Relaxed structures from a DFT study of interstitial F at the C core of the basal 90° Shockley partial in SiC (P63mc)

They can include metastable forms and reference structures, such as a clean host or a free molecule. Learned potentials proposed many of the starting structures, and made any amorphous part.

The defect in the dipole's cell (C448FSi448, charge -3), relaxed in r2SCAN:
897
Lattice="19.5527 -20.1928 -1.5565 17.7566 20.1928 1.5522 0 0 12.3107" pbc="T T T"
C 8.891 -5.49 -0.054
C 17.569 -17.966 -0.018
Si 19.363 -17.344 -0.013
C 19.452 -15.449 -0.014
Si 15.94 -14.797 -0.012
Si 21.243 -14.829 -0.014
C 15.974 -12.905 -0.012
C 21.285 -12.921 -0.013
Si 14.209 -12.277 -0.011
Si 19.515 -12.29 -0.012
Si 24.855 -12.314 -0.017
C 14.208 -10.404 -0.011
C 19.523 -10.396 -0.011
C 24.867 -10.398 -0.013
Si 12.432 -9.792 -0.013
Si 17.745 -9.767 -0.01
Si 23.086 -9.757 -0.011
Si 28.434 -9.764 -0.013
C 12.418 -7.922 -0.017
C 17.725 -7.874 -0.008
C 23.078 -7.845 -0.008
C 28.443 -7.833 -0.007
Si 8.884 -7.337 -0.029
Si 14.176 -7.285 -0.009
Si 19.493 -7.241 -0.007
Si 24.86 -7.199 -0.007
Si 30.234 -7.208 -0.016
C 14.141 -5.413 -0.005
C 19.442 -5.352 -0.005
C 24.831 -5.287 -0.002
C 30.259 -5.292 -0.02
Si 10.652 -4.882 -0.013
Si 5.402 -4.81 -0.03
Si 15.881 -4.749 -0.003
Si 21.206 -4.706 -0.007
Si 32.078 -4.691 -0.012
Si 26.62 -4.62 0.03
C 10.676 -3.061 -0.005
C 5.465 -2.951 -0.041
C 15.791 -2.86 0.004
C 21.094 -2.811 -0.008
C 32.156 -2.786 -0.018
Si 14.003 -2.255 0.007
Si 3.77 -2.231 -0.012
Si 19.274 -2.198 -0.002
Si 24.647 -2.115 0.014
Si 30.369 -2.108 -0.029
C 13.819 -0.369 0.025
C 3.911 -0.339 -0.015
C 19.066 -0.313 0.002
C 35.991 -0.306 -0.011
Si 5.762 0.245 0.03
C 26.565 -2.687 0.089
Si 12.009 0.22 0.071
F 7.835 0.395 0.425
Si 27.167 0.537 0.37
Si 9.358 0.22 1.238
C 8.082 -2.953 1.381
Si 25.081 0.532 1.405
C 20.219 -17.98 1.529
C 22.116 -15.466 1.526
C 16.804 -15.432 1.525
Si 23.92 -14.855 1.521
Si 18.583 -14.812 1.523
C 13.328 -12.884 1.528
C 18.626 -12.912 1.526
C 23.954 -12.938 1.524
Si 16.86 -12.284 1.526
Si 22.181 -12.298 1.525
C 11.551 -10.411 1.528
C 16.863 -10.399 1.528
C 22.192 -10.394 1.527
C 27.541 -10.409 1.525
Si 9.775 -9.803 1.525
Si 15.087 -9.778 1.529
Si 20.411 -9.763 1.528
Si 25.762 -9.757 1.526
C 9.768 -7.941 1.514
C 15.068 -7.897 1.529
C 20.394 -7.862 1.531
C 25.763 -7.832 1.531
Si 11.535 -7.326 1.527
Si 16.827 -7.257 1.531
Si 22.17 -7.226 1.531
Si 27.55 -7.19 1.536
C 11.521 -5.476 1.53
C 6.263 -5.441 1.513
C 16.779 -5.373 1.536
C 22.123 -5.331 1.533
C 27.556 -5.27 1.547
Si 8.036 -4.821 1.463
Si 13.249 -4.787 1.532
Si 18.531 -4.726 1.535
Si 23.896 -4.676 1.535
Si 29.383 -4.657 1.533
C 2.882 -2.867 1.536
C 13.19 -2.904 1.543
C 18.423 -2.834 1.538
C 23.78 -2.782 1.538
C 29.448 -2.761 1.533
Si 6.333 -2.343 1.511
Si 11.414 -2.303 1.534
Si 16.617 -2.217 1.547
Si 21.945 -2.174 1.535
Si 33.111 -2.174 1.525
C 1.313 -0.317 1.546
C 21.698 -0.292 1.534
C 33.349 -0.284 1.499
Si 19.899 0.328 1.545
Si 35.148 0.336 1.519
Si 29.922 0.397 1.525
C 3.337 2.19 1.545
C 9.027 2.176 1.475
C 19.727 2.221 1.546
Si 5.172 2.787 1.536
Si 10.77 2.774 1.54
Si 21.47 2.865 1.542
Si 31.853 2.892 1.539
C 5.244 4.7 1.538
C 10.71 4.683 1.54
C 16.072 4.711 1.547
C 21.399 4.751 1.547
C 31.92 4.78 1.542
Si 7.057 5.299 1.518
Si 12.477 5.322 1.545
Si 17.839 5.353 1.546
Si 28.427 5.455 1.547
C 7.078 7.23 1.533
C 12.452 7.234 1.545
C 17.801 7.25 1.545
C 23.121 7.284 1.548
C 28.428 7.321 1.544
Si 10.657 7.85 1.542
Si 16.015 7.868 1.546
Si 21.345 7.89 1.546
Si 26.654 7.917 1.549
C 10.66 9.772 1.544
C 16.008 9.763 1.545
C 21.331 9.766 1.544
C 26.646 9.776 1.54
Si 14.23 10.401 1.545
Si 19.559 10.397 1.544
Si 24.871 10.389 1.541
C 14.251 12.307 1.547
C 19.571 12.285 1.543
C 24.869 12.254 1.535
Si 16.04 12.93 1.546
Si 21.347 12.902 1.54
C 16.092 14.822 1.547
C 21.382 14.775 1.538
Si 17.89 15.451 1.546
C 17.994 17.345 1.549
Si 16.248 17.995 1.548
Si 27.657 -2.091 1.607
C 6.143 -0.576 1.597
C 11.21 -0.43 1.568
C 16.405 -0.332 1.564
Si 3.13 0.293 1.555
Si 14.572 0.277 1.591
C 14.387 2.174 1.558
C 30.078 2.289 1.556
C 24.908 2.385 1.552
Si 16.152 2.817 1.551
Si 26.661 2.99 1.602
C 26.665 4.846 1.574
Si 23.15 5.405 1.552
C 28.151 -0.24 1.736
C 8.721 -0.521 2.763
Si 8.871 -2.3 2.946
Si 8.885 -7.324 3.045
C 8.886 -5.467 3.021
Si 24.687 -2.118 3.045
C 30.811 -0.252 3.014
C 24.412 -0.236 3.003
Si 32.553 0.361 3.048
Si 7.968 2.711 2.993
C 7.958 4.649 3.042
C 17.564 -17.964 3.062
Si 19.356 -17.342 3.062
C 19.448 -15.446 3.064
Si 15.948 -14.786 3.064
Si 21.239 -14.824 3.062
C 15.979 -12.898 3.066
C 21.283 -12.919 3.063
Si 14.211 -12.279 3.069
Si 19.514 -12.289 3.065
Si 24.856 -12.314 3.06
C 14.209 -10.407 3.068
C 19.522 -10.395 3.067
C 24.868 -10.398 3.065
Si 12.435 -9.796 3.066
Si 17.744 -9.767 3.068
Si 23.086 -9.757 3.066
Si 28.434 -9.763 3.067
C 12.423 -7.931 3.063
C 17.723 -7.875 3.07
C 23.078 -7.845 3.069
C 28.443 -7.833 3.075
Si 14.176 -7.284 3.067
Si 19.492 -7.242 3.07
Si 24.86 -7.2 3.07
Si 30.235 -7.208 3.076
C 14.14 -5.41 3.069
C 19.44 -5.353 3.073
C 24.834 -5.29 3.071
C 30.261 -5.293 3.084
Si 5.415 -4.81 3.069
Si 10.636 -4.834 3.054
Si 15.878 -4.746 3.075
Si 21.204 -4.708 3.072
Si 32.085 -4.699 3.073
Si 26.623 -4.622 3.077
C 5.496 -2.953 3.084
C 10.62 -2.975 3.065
C 15.781 -2.855 3.083
C 21.087 -2.816 3.073
C 32.175 -2.806 3.076
C 26.572 -2.69 3.08
Si 3.791 -2.233 3.078
Si 13.983 -2.246 3.091
Si 19.27 -2.199 3.078
Si 30.407 -2.112 3.069
C 13.709 -0.369 3.149
C 3.922 -0.338 3.131
C 19.054 -0.315 3.077
C 35.981 -0.302 3.072
Si 5.767 0.235 3.132
Si 0.486 0.321 3.09
Si 17.252 0.309 3.091
Si 22.558 0.361 3.052
C 6.075 2.134 3.058
C 11.671 2.117 3.107
C 17.074 2.204 3.088
C 22.354 2.248 3.083
C 32.702 2.255 3.073
C 27.521 2.375 3.147
Si 2.481 2.824 3.086
Si 13.451 2.77 3.101
Si 18.826 2.842 3.083
Si 24.071 2.931 3.102
Si 34.479 2.871 3.074
Si 29.273 2.995 3.09
C 13.383 4.679 3.087
C 18.744 4.73 3.084
C 24.032 4.802 3.101
C 29.299 4.849 3.082
Si 9.763 5.277 3.072
Si 15.157 5.331 3.087
Si 20.503 5.374 3.084
Si 25.785 5.444 3.107
Si 31.071 5.434 3.081
C 9.761 7.212 3.081
C 15.126 7.237 3.085
C 20.466 7.263 3.084
C 25.772 7.311 3.092
Si 7.979 7.859 3.074
Si 13.336 7.86 3.086
Si 18.685 7.878 3.084
Si 23.998 7.907 3.087
Si 29.313 7.918 3.083
C 13.334 9.768 3.086
C 18.674 9.764 3.083
C 23.986 9.772 3.081
Si 11.554 10.417 3.084
Si 16.9 10.399 3.084
Si 22.216 10.397 3.081
C 11.569 12.341 3.086
C 16.919 12.297 3.084
C 22.222 12.275 3.079
Si 13.366 12.949 3.084
Si 18.701 12.921 3.083
Si 23.998 12.886 3.073
C 13.409 14.848 3.084
C 18.751 14.808 3.084
Si 20.542 15.435 3.081
Si 15.219 15.466 3.085
C 15.319 17.362 3.085
Si 18.906 17.983 3.09
Si 11.786 0.204 3.186
Si 27.874 0.563 3.442
Si 8.418 0.201 4.354
C 8.082 -2.999 4.516
Si 29.96 0.537 4.47
C 8.805 2.092 4.546
C 20.216 -17.975 4.601
Si 22.029 -17.356 4.603
C 22.113 -15.459 4.6
C 16.801 -15.434 4.603
Si 23.918 -14.853 4.594
Si 18.581 -14.809 4.603
C 13.325 -12.891 4.607
C 18.625 -12.911 4.604
C 23.954 -12.936 4.598
Si 16.859 -12.282 4.606
Si 22.18 -12.297 4.601
C 11.552 -10.412 4.605
C 16.862 -10.398 4.607
C 22.192 -10.393 4.605
C 27.54 -10.41 4.603
Si 9.775 -9.805 4.599
Si 15.087 -9.776 4.606
Si 20.411 -9.762 4.606
Si 25.762 -9.755 4.604
C 9.768 -7.943 4.585
C 15.066 -7.893 4.607
C 20.396 -7.86 4.608
C 25.762 -7.83 4.609
Si 11.533 -7.324 4.595
Si 16.826 -7.256 4.609
Si 22.172 -7.223 4.608
Si 27.546 -7.181 4.614
C 6.267 -5.463 4.599
C 11.517 -5.469 4.592
C 16.778 -5.373 4.613
C 22.129 -5.325 4.61
C 27.536 -5.248 4.625
Si 8.033 -4.85 4.561
Si 13.252 -4.797 4.609
Si 18.53 -4.726 4.613
Si 23.907 -4.669 4.608
Si 29.339 -4.61 4.609
C 2.881 -2.866 4.615
C 13.194 -2.92 4.625
C 18.42 -2.834 4.617
C 23.814 -2.766 4.601
C 29.334 -2.637 4.605
Si 11.418 -2.37 4.636
Si 6.399 -2.283 4.596
Si 16.617 -2.217 4.621
Si 21.956 -2.172 4.605
Si 33.119 -2.174 4.606
C 1.327 -0.316 4.642
C 16.416 -0.332 4.63
C 21.698 -0.293 4.582
C 33.345 -0.283 4.604
Si 14.596 0.281 4.645
Si 19.898 0.327 4.605
Si 35.144 0.339 4.614
Si 25.118 0.389 4.602
C 3.357 2.195 4.632
C 14.405 2.178 4.634
C 19.723 2.22 4.62
C 24.955 2.286 4.633
C 30.135 2.388 4.619
Si 10.68 2.676 4.615
Si 5.206 2.774 4.617
Si 16.162 2.82 4.627
Si 21.464 2.866 4.619
Si 31.887 2.936 4.616
C 10.66 4.622 4.621
C 5.255 4.688 4.615
C 16.077 4.713 4.625
C 21.396 4.752 4.623
C 26.663 4.834 4.649
C 31.938 4.808 4.617
Si 7.066 5.29 4.595
Si 12.453 5.291 4.622
Si 17.842 5.355 4.623
Si 23.143 5.417 4.628
Si 28.428 5.446 4.632
C 7.081 7.225 4.611
C 12.439 7.215 4.622
C 17.802 7.251 4.623
C 23.117 7.291 4.625
C 28.429 7.315 4.624
Si 10.653 7.851 4.62
Si 16.016 7.868 4.623
Si 21.343 7.893 4.623
Si 26.655 7.916 4.627
C 10.659 9.772 4.622
C 16.009 9.764 4.623
C 21.33 9.769 4.62
C 26.646 9.775 4.617
Si 14.231 10.404 4.623
Si 19.56 10.399 4.621
Si 24.872 10.391 4.617
C 14.251 12.31 4.624
C 19.573 12.286 4.621
C 24.871 12.259 4.611
Si 16.041 12.931 4.623
Si 21.35 12.904 4.618
C 16.092 14.823 4.624
C 21.389 14.779 4.619
Si 17.89 15.454 4.623
C 17.993 17.348 4.628
Si 16.245 17.996 4.626
Si 27.382 -2.065 4.673
C 6.606 -0.395 4.679
Si 3.15 0.302 4.666
Si 26.667 2.973 4.674
C 26.891 -0.234 4.799
C 11.032 -0.544 4.874
C 9.494 -0.546 5.633
Si 8.981 -2.376 6.002
C 17.564 -17.964 6.135
Si 19.357 -17.339 6.138
C 19.449 -15.445 6.14
Si 15.939 -14.796 6.143
Si 21.239 -14.822 6.138
C 15.973 -12.905 6.144
C 21.284 -12.917 6.141
Si 14.209 -12.277 6.144
Si 19.514 -12.288 6.142
Si 24.854 -12.311 6.137
C 14.207 -10.404 6.144
C 19.522 -10.395 6.144
C 24.867 -10.396 6.142
Si 12.432 -9.792 6.144
Si 17.745 -9.766 6.145
Si 23.085 -9.756 6.144
Si 28.433 -9.764 6.143
C 12.417 -7.922 6.142
C 17.724 -7.874 6.147
C 23.078 -7.844 6.147
C 28.442 -7.834 6.148
Si 8.887 -7.348 6.123
Si 14.174 -7.283 6.147
Si 19.493 -7.241 6.148
Si 24.86 -7.199 6.148
Si 30.234 -7.208 6.14
C 8.895 -5.506 6.1
C 19.442 -5.352 6.15
C 30.258 -5.292 6.135
Si 10.649 -4.887 6.144
Si 5.415 -4.803 6.13
Si 21.206 -4.706 6.148
Si 32.077 -4.691 6.143
C 5.493 -2.922 6.128
C 21.094 -2.811 6.147
C 32.154 -2.786 6.136
Si 30.368 -2.108 6.126
C 24.235 -0.261 6.105
C 35.988 -0.305 6.146
C 30.629 -0.218 6.078
Si 22.493 0.351 6.131
Si 32.484 0.373 6.123
Si 7.956 2.718 6.11
C 7.957 4.649 6.14
C 14.138 -5.409 6.152
C 24.831 -5.287 6.153
Si 15.879 -4.748 6.153
Si 26.62 -4.62 6.185
C 10.662 -3.062 6.163
C 15.785 -2.859 6.162
C 26.565 -2.687 6.244
Si 13.995 -2.254 6.167
Si 3.79 -2.234 6.154
Si 19.274 -2.197 6.152
Si 24.647 -2.115 6.169
C 13.799 -0.368 6.194
C 4.036 -0.343 6.214
C 19.066 -0.312 6.156
Si 11.995 0.219 6.248
Si 0.475 0.325 6.16
Si 17.25 0.309 6.169
C 6.094 2.143 6.182
C 11.695 2.118 6.16
C 17.074 2.203 6.168
C 22.346 2.247 6.154
C 32.689 2.255 6.152
C 27.512 2.354 6.226
Si 13.465 2.787 6.163
Si 18.827 2.84 6.163
Si 24.065 2.934 6.155
Si 29.268 2.947 6.174
Si 34.471 2.866 6.152
C 13.386 4.686 6.163
C 18.745 4.729 6.162
C 24.03 4.804 6.16
C 29.292 4.82 6.168
Si 9.759 5.277 6.154
Si 15.16 5.334 6.161
Si 20.503 5.373 6.162
Si 25.786 5.443 6.181
Si 31.064 5.421 6.159
C 9.761 7.21 6.158
C 15.126 7.239 6.161
C 20.466 7.263 6.162
C 25.772 7.31 6.168
Si 7.978 7.859 6.152
Si 13.335 7.856 6.16
Si 18.686 7.878 6.162
Si 23.997 7.906 6.163
Si 29.314 7.919 6.161
C 13.335 9.763 6.161
C 18.674 9.765 6.161
C 23.987 9.771 6.157
Si 11.556 10.412 6.162
Si 16.9 10.399 6.161
Si 22.215 10.394 6.158
C 11.574 12.33 6.164
C 16.919 12.296 6.162
C 22.221 12.271 6.156
Si 13.368 12.947 6.164
Si 18.702 12.921 6.16
Si 23.998 12.873 6.153
C 13.414 14.845 6.166
C 18.751 14.808 6.161
Si 20.54 15.436 6.159
Si 15.221 15.466 6.164
C 15.324 17.362 6.165
Si 18.906 17.983 6.17
Si 5.929 0.24 6.257
Si 27.167 0.537 6.525
Si 9.423 0.199 7.41
C 8.074 -3.031 7.538
Si 8.033 -4.873 7.62
Si 25.081 0.532 7.56
C 8.971 2.099 7.597
C 20.211 -17.977 7.675
Si 22.021 -17.358 7.676
C 22.111 -15.459 7.677
C 16.803 -15.432 7.68
Si 18.582 -14.811 7.679
Si 23.915 -14.847 7.673
C 13.328 -12.884 7.684
C 18.626 -12.912 7.681
C 23.952 -12.933 7.675
Si 16.86 -12.284 7.682
Si 22.179 -12.295 7.68
C 11.551 -10.413 7.684
C 16.863 -10.399 7.683
C 22.192 -10.392 7.683
C 27.54 -10.409 7.681
Si 9.776 -9.806 7.681
Si 15.087 -9.778 7.684
Si 20.41 -9.762 7.684
Si 25.761 -9.757 7.682
C 9.768 -7.944 7.67
C 15.068 -7.897 7.683
C 20.394 -7.862 7.686
C 25.763 -7.832 7.686
Si 11.533 -7.325 7.686
Si 16.828 -7.257 7.686
Si 22.17 -7.226 7.686
Si 27.55 -7.19 7.691
C 6.258 -5.459 7.669
C 11.516 -5.468 7.692
C 16.781 -5.373 7.69
C 22.123 -5.331 7.688
C 27.556 -5.27 7.702
Si 13.247 -4.788 7.691
Si 18.533 -4.727 7.689
Si 23.896 -4.676 7.69
Si 29.383 -4.657 7.688
C 2.877 -2.872 7.684
C 13.18 -2.9 7.707
C 18.425 -2.834 7.692
C 23.781 -2.782 7.693
C 29.448 -2.761 7.688
Si 6.373 -2.355 7.675
Si 11.403 -2.311 7.698
Si 16.621 -2.217 7.7
Si 21.946 -2.174 7.69
Si 33.108 -2.174 7.679
C 1.318 -0.316 7.694
C 16.41 -0.332 7.716
C 21.699 -0.292 7.688
C 33.342 -0.284 7.652
Si 3.132 0.303 7.704
Si 14.587 0.282 7.744
Si 19.901 0.328 7.698
Si 35.138 0.338 7.67
Si 29.921 0.397 7.681
C 3.338 2.198 7.696
C 14.39 2.177 7.714
C 19.728 2.221 7.7
C 30.078 2.289 7.712
C 24.908 2.385 7.707
Si 10.754 2.749 7.69
Si 5.175 2.793 7.693
Si 16.156 2.819 7.707
Si 21.47 2.865 7.697
Si 31.852 2.892 7.695
C 5.243 4.701 7.689
C 10.691 4.659 7.697
C 16.072 4.712 7.702
C 21.399 4.751 7.702
C 26.665 4.846 7.729
C 31.92 4.779 7.698
Si 7.054 5.304 7.673
Si 12.469 5.31 7.702
Si 17.84 5.354 7.701
Si 23.15 5.405 7.707
Si 28.428 5.455 7.703
C 7.077 7.232 7.687
C 12.446 7.225 7.7
C 17.801 7.25 7.7
C 23.122 7.284 7.703
C 28.429 7.32 7.699
Si 10.654 7.849 7.698
Si 16.014 7.868 7.701
Si 21.345 7.889 7.7
Si 26.655 7.916 7.704
C 10.659 9.771 7.7
C 16.008 9.763 7.7
C 21.331 9.765 7.697
C 26.647 9.776 7.695
Si 14.23 10.4 7.701
Si 19.561 10.398 7.699
Si 24.871 10.385 7.696
C 24.87 12.248 7.691
C 14.251 12.306 7.702
C 19.574 12.287 7.698
Si 16.04 12.929 7.701
Si 21.351 12.904 7.695
C 16.092 14.821 7.702
C 21.391 14.781 7.694
Si 17.889 15.45 7.7
C 17.992 17.344 7.704
Si 16.246 17.995 7.703
Si 27.656 -2.091 7.762
C 11.186 -0.423 7.784
Si 26.661 2.99 7.757
C 6.739 -0.52 7.886
C 28.15 -0.24 7.892
C 8.267 -0.523 8.644
Si 8.805 -2.345 9.083
Si 7.937 2.709 9.148
C 17.564 -17.965 9.216
Si 19.356 -17.344 9.217
C 19.448 -15.447 9.219
Si 15.949 -14.786 9.22
Si 21.239 -14.824 9.219
C 15.98 -12.899 9.222
C 21.284 -12.919 9.219
Si 14.212 -12.28 9.224
Si 19.514 -12.29 9.221
Si 24.856 -12.315 9.215
C 14.21 -10.407 9.223
C 19.522 -10.395 9.223
C 24.868 -10.399 9.22
Si 12.435 -9.796 9.222
Si 17.744 -9.768 9.223
Si 23.086 -9.758 9.222
Si 28.433 -9.764 9.222
C 12.423 -7.931 9.218
C 17.724 -7.875 9.225
C 23.078 -7.845 9.224
C 28.442 -7.833 9.23
Si 8.885 -7.336 9.205
Si 14.178 -7.286 9.221
Si 19.492 -7.242 9.225
Si 24.86 -7.201 9.225
Si 30.234 -7.208 9.232
C 8.881 -5.482 9.183
C 14.143 -5.414 9.222
C 19.441 -5.353 9.228
C 24.834 -5.29 9.226
C 30.261 -5.293 9.239
Si 5.409 -4.816 9.216
Si 10.62 -4.829 9.212
Si 15.881 -4.748 9.229
Si 21.204 -4.708 9.227
Si 32.084 -4.699 9.228
Si 26.623 -4.622 9.232
C 5.484 -2.946 9.215
C 10.579 -2.943 9.223
C 15.789 -2.857 9.236
C 21.089 -2.816 9.228
C 32.174 -2.806 9.231
C 26.572 -2.69 9.235
Si 13.997 -2.251 9.247
Si 3.774 -2.248 9.224
Si 19.273 -2.199 9.232
Si 24.687 -2.118 9.201
Si 30.406 -2.113 9.225
C 3.939 -0.35 9.238
C 19.058 -0.315 9.23
C 30.81 -0.252 9.17
C 35.968 -0.302 9.217
C 24.411 -0.236 9.159
Si 0.466 0.324 9.228
Si 17.259 0.31 9.244
Si 22.558 0.361 9.208
Si 32.552 0.361 9.203
C 6.052 2.132 9.215
C 17.077 2.204 9.242
C 22.355 2.247 9.238
C 32.701 2.255 9.229
Si 18.828 2.843 9.237
Si 34.478 2.871 9.229
Si 29.273 2.994 9.246
C 7.95 4.643 9.191
C 13.381 4.68 9.243
C 18.745 4.731 9.239
C 29.3 4.849 9.238
Si 9.756 5.271 9.231
Si 15.158 5.332 9.242
Si 20.503 5.374 9.239
Si 31.071 5.434 9.237
C 9.758 7.207 9.236
C 15.125 7.238 9.24
C 20.466 7.263 9.239
C 25.773 7.311 9.247
Si 7.977 7.858 9.23
Si 13.333 7.856 9.241
Si 18.686 7.878 9.238
Si 23.997 7.905 9.242
Si 29.314 7.917 9.239
C 13.333 9.765 9.24
C 18.674 9.765 9.237
C 23.986 9.769 9.236
Si 11.553 10.416 9.239
Si 16.9 10.399 9.238
Si 22.214 10.393 9.236
C 11.569 12.34 9.241
C 16.919 12.296 9.239
C 22.219 12.269 9.234
Si 13.366 12.949 9.239
Si 18.701 12.919 9.237
Si 23.994 12.872 9.228
C 13.408 14.848 9.239
C 18.75 14.806 9.238
Si 20.538 15.43 9.234
Si 15.217 15.465 9.239
C 15.315 17.361 9.238
Si 18.902 17.981 9.24
C 13.739 -0.369 9.299
Si 5.746 0.231 9.267
C 11.672 2.114 9.259
C 27.521 2.375 9.303
Si 13.454 2.776 9.256
Si 24.071 2.93 9.258
C 24.032 4.802 9.257
Si 25.785 5.444 9.263
Si 11.863 0.205 9.363
Si 27.874 0.563 9.598
Si 8.332 0.194 10.487
Si 29.961 0.537 10.627
C 9.768 -7.943 10.745
Si 11.532 -7.321 10.748
C 6.257 -5.468 10.748
C 11.516 -5.463 10.742
Si 8.02 -4.856 10.719
C 8.05 -3.003 10.666
C 21.698 -0.293 10.738
C 8.786 2.083 10.679
C 20.216 -17.979 10.755
Si 22.028 -17.365 10.758
C 22.114 -15.464 10.755
C 16.802 -15.435 10.759
Si 23.918 -14.853 10.752
Si 18.583 -14.812 10.76
C 13.325 -12.891 10.763
C 18.626 -12.913 10.76
C 23.954 -12.936 10.754
Si 16.86 -12.283 10.762
Si 22.181 -12.298 10.758
C 11.552 -10.413 10.76
C 16.863 -10.399 10.763
C 22.192 -10.394 10.761
C 27.54 -10.41 10.758
Si 9.775 -9.805 10.757
Si 15.087 -9.777 10.762
Si 20.411 -9.762 10.762
Si 25.762 -9.756 10.76
C 15.068 -7.895 10.762
C 20.396 -7.86 10.764
C 25.762 -7.831 10.764
Si 16.828 -7.257 10.764
Si 22.172 -7.223 10.764
Si 27.546 -7.181 10.769
C 16.78 -5.374 10.767
C 22.129 -5.325 10.766
C 27.536 -5.248 10.781
Si 13.259 -4.804 10.763
Si 18.532 -4.727 10.768
Si 23.907 -4.669 10.764
Si 29.339 -4.61 10.765
C 2.869 -2.873 10.759
C 13.211 -2.935 10.77
C 18.424 -2.835 10.771
C 23.814 -2.766 10.756
C 29.334 -2.637 10.761
Si 11.445 -2.376 10.783
Si 6.359 -2.3 10.758
Si 16.624 -2.218 10.776
Si 21.956 -2.172 10.761
Si 33.119 -2.174 10.762
Si 27.382 -2.065 10.828
C 6.532 -0.42 10.791
C 1.298 -0.317 10.763
C 16.429 -0.332 10.782
C 33.345 -0.283 10.759
Si 3.103 0.302 10.771
Si 14.618 0.284 10.802
Si 19.898 0.327 10.761
Si 35.144 0.338 10.768
Si 25.117 0.389 10.758
C 3.334 2.196 10.766
C 14.409 2.18 10.785
C 19.723 2.22 10.775
C 24.954 2.286 10.789
C 30.136 2.387 10.775
Si 10.675 2.668 10.773
Si 5.176 2.792 10.77
Si 16.165 2.822 10.781
Si 21.464 2.865 10.775
Si 31.888 2.935 10.772
Si 26.667 2.973 10.83
C 10.655 4.616 10.775
C 5.245 4.7 10.762
C 16.078 4.714 10.779
C 21.396 4.752 10.778
C 26.663 4.833 10.805
C 31.938 4.807 10.773
Si 7.061 5.287 10.753
Si 12.45 5.289 10.78
Si 17.843 5.356 10.778
Si 23.143 5.417 10.784
Si 28.428 5.446 10.787
C 7.08 7.223 10.764
C 12.438 7.214 10.778
C 17.803 7.251 10.777
C 23.118 7.291 10.781
C 28.429 7.314 10.779
Si 10.652 7.849 10.776
Si 16.016 7.869 10.778
Si 21.342 7.891 10.778
Si 26.655 7.915 10.783
C 10.659 9.771 10.777
C 16.009 9.764 10.777
C 21.329 9.767 10.776
C 26.647 9.774 10.774
Si 14.23 10.403 10.777
Si 19.559 10.397 10.777
Si 24.872 10.387 10.773
C 14.251 12.31 10.778
C 19.571 12.285 10.776
C 24.87 12.252 10.766
Si 16.04 12.93 10.777
Si 21.348 12.9 10.773
C 16.09 14.822 10.778
C 21.385 14.775 10.771
Si 17.887 15.451 10.776
C 17.987 17.346 10.776
Si 16.239 17.996 10.777
C 11.103 -0.558 10.96
C 26.891 -0.234 10.954
C 9.616 -0.576 11.567
Si 9.006 -2.348 12.12
C 30.631 -0.218 12.235
C 24.234 -0.262 12.261
Si 0.479 0.32 12.312
Si 17.25 0.308 12.328
Si 22.493 0.351 12.287
Si 32.488 0.372 12.28
C 11.698 2.122 12.309
C 6.033 2.162 12.311
C 17.073 2.203 12.323
C 22.345 2.247 12.31
C 32.691 2.255 12.308
Si 7.943 2.693 12.283
Si 13.464 2.788 12.315
Si 18.826 2.84 12.318
Si 24.065 2.934 12.311
Si 29.268 2.947 12.33
Si 34.474 2.864 12.309
C 7.953 4.643 12.291
C 13.389 4.689 12.317
C 18.745 4.729 12.318
C 24.03 4.803 12.316
C 29.292 4.82 12.324
Si 9.757 5.274 12.312
Si 15.161 5.335 12.316
Si 20.503 5.373 12.318
Si 25.785 5.443 12.337
Si 31.064 5.421 12.314
C 9.76 7.211 12.313
C 15.128 7.24 12.316
C 20.466 7.262 12.318
C 25.772 7.31 12.324
Si 7.978 7.857 12.307
Si 13.336 7.859 12.314
Si 18.685 7.878 12.317
Si 23.997 7.905 12.32
Si 29.313 7.919 12.316
C 13.336 9.765 12.314
C 18.673 9.764 12.316
C 23.986 9.77 12.314
Si 11.556 10.412 12.316
Si 16.899 10.398 12.317
Si 22.214 10.393 12.314
C 11.574 12.33 12.319
C 16.917 12.295 12.317
C 22.218 12.268 12.312
Si 13.368 12.947 12.319
Si 18.699 12.919 12.315
Si 23.994 12.869 12.306
C 13.414 14.845 12.322
C 18.747 14.805 12.314
Si 20.534 15.431 12.311
Si 15.221 15.466 12.319
C 15.324 17.362 12.32
Si 18.896 17.981 12.315
C 27.512 2.354 12.381
